ωB97X-D3(BJ) predicts that an intermediate of the gas-phase ligand exchange Nb(CH3O)5 + SiH3N(CH3)2 → Nb(N(CH3)2)(CH3O)4 + SiH3OCH3 (singlet, with both the old and the new bonds) has an interatomic distance R(Nb-O) for the bond cleaved during the reaction of 2.10 Å, a Nb-O Mayer bond order (bond broken by the reaction) of 0.43, an interatomic distance R(Si-N) for the bond cleaved during the reaction of 1.85 Å, a Si-N Mayer bond order (bond broken by the reaction) of 0.77, a Nb–N separation for the bond created by the reaction of 2.29 Å and a Mayer bond order of the Nb–N bond formed in the reaction of 0.41.